{"compound": "ZnTe grown in a hydrogen ambient (10^0 bar, 1000 °C, anion share 0.55) with Li at a doping level of 10^18.3 cm⁻³ and given a post-growth anneal at 450 °C", "method": "r2SCAN", "log10 of the solubility per cm³": 20.60, "supersaturation [eV]": -0.773}